With DFT (r2SCAN), we obtain for Mn2Pd3Sn in C2/m a shear modulus of 44 GPa and a Young's modulus of 120 GPa.
Calculations on Nb2PdSn in Immm with DFT (r2SCAN) yield a shear modulus of 50 GPa and a Young's modulus of 137 GPa.